First-principles data

r²SCAN+rVV10 gives CaGa2Te4 (Cccm, orthorhombic) (T = 600 K) a κ_lat of 0.77 W/m-K, a lattice thermal conductivity κ_pure of isotopically pure material of 0.77 W/m-K, a polycrystalline lattice thermal conductivity (100 nm grain size) of 0.64 W/m-K, a lattice contribution to the thermal diffusivity of 0.58 mm²/s, a volumetric heat capacity at constant volume of 1.32 MJ/(m³ K) and a C_v-weighted anharmonic phonon linewidth as % of frequency of 5.9. DFT-r2SCAN predicts that Sr2Cu2ZrSe5 (C2/m, monoclinic) has a √⟨u²⟩ per Cartesian component for Sr at 0 K of 0.049 angstrom, a √⟨u²⟩ per Cartesian component for Cu at 0 K of 0.052 angstrom, a √⟨u²⟩ per Cartesian component for Zr at 0 K of 0.043 angstrom and a √⟨u²⟩ per Cartesian component for Se at 0 K of 0.044 angstrom. r²SCAN+rVV10 predicts that ordered MgSe0.75S0.25 (Pmn21, orthorhombic) (T = 300 K) has a frequency at 50% cumulative lattice thermal conductivity for 100 nm grains of 62 cm^-1 and a frequency at 90% cumulative lattice thermal conductivity for 100 nm grains of 120 cm^-1. DFT-r2SCAN gives BaTa2F12 (P1, triclinic) a heat capacity per unit mass at constant volume and 298 K of 0.424 J g⁻¹ K⁻¹. DFT-r2SCAN gives HfCuSiAs (P4/nmm, tetragonal) a temperature coefficient of resistance (TCR) at 300 K of 0.40 % per K, a 77 K resistivity of 1.7 uOhm cm, a 300 K resistivity of a 8 nm line along the most conductive of the three axes of 45 uOhm cm, a current-weighted carrier mean free path ℓ (300 K) of 19 nm, a Drude lifetime τ_D at T = 300 K of 24 fs and a κ_e (Wiedemann–Franz, 300 K) of 46 W/m-K. DFT-r2SCAN predicts that Nb12MoO33 (P1) (remark: signs depend on the cell's orientation) has a piezoelectric charge constant (d31) of 0.0 pC/N, a piezoelectric charge constant (d32) of 0.0 pC/N, a piezoelectric charge constant (d33) of 0.0 pC/N, a piezoelectric charge constant (d34) of 0.0 pC/N, a piezoelectric charge constant (d35) of 0.7 pC/N and a piezoelectric charge constant (d36) of -1.0 pC/N. DFT-r2SCAN gives ZnBeSe2 (P-4m2, tetragonal) (T = 600 K) a phonon frequency below which 50% of the heat is carried of 62 cm^-1 and a phonon frequency below which 90% of the heat is carried of 136 cm^-1. HSE06+SOC gives electrons in CdZnTeSe (R3m) a thermoelectric power (TEP) at 600 K with doping of 1e+18 per cubic centimetre of -317 uV/K, a thermoelectric power (TEP) at 600 K with doping of 1e+19 per cubic centimetre of -141 uV/K and a thermoelectric power (TEP) at 600 K with doping of 1e+20 per cubic centimetre of -44 uV/K. HSE06+SOC predicts that holes in MgPdF6 (R-3) (remark: The holes are so heavy that they may hop rather than move in bands, which the calculation assumes) has a thermoelectric power (TEP) at 900 K with doping of 1e+18 per cubic centimetre of 872 uV/K, a thermoelectric power (TEP) at 900 K with doping of 1e+19 per cubic centimetre of 673 uV/K, a thermoelectric power (TEP) at 900 K with doping of 1e+20 per cubic centimetre of 475 uV/K and a thermoelectric power (TEP) at 900 K with doping of 1e+21 per cubic centimetre of 276 uV/K. r²SCAN+rVV10 gives CaPb5Br12 (C2/m, monoclinic) a volume per atom of 34.6 Å³ per atom. r²SCAN+SOC gives positive charge carriers (holes) in CuAlTeS (I212121, orthorhombic) (remark: The undoped crystal's own electrons and holes change the coefficient by 10 μV/K or more up to 10¹⁸ per cm³ at 900 K, and the second set's often at heavier doping and lower temperature too. Those values hang on the gap, and on giving electrons and holes the same relaxation time. r2SCAN usually makes a gap too narrow. HSE06 gives these bands a gap of 1.65 eV) a thermoelectric power (TEP) at 900 K with doping of 1e+18 per cubic centimetre of 747 uV/K, a thermoelectric power (TEP) at 900 K with doping of 1e+19 per cubic centimetre of 583 uV/K, a thermoelectric power (TEP) at 900 K with doping of 1e+20 per cubic centimetre of 387 uV/K and a thermoelectric power (TEP) at 900 K with doping of 1e+21 per cubic centimetre of 200 uV/K. DFT-r2SCAN gives ThCu2P2 (P-3m1, trigonal) (T = 300 K) a κ-weighted median phonon group velocity for transport along the least conductive direction of 1.6 km/s and a τ_median of heat carriers along the axis of smallest κ of 19 ps.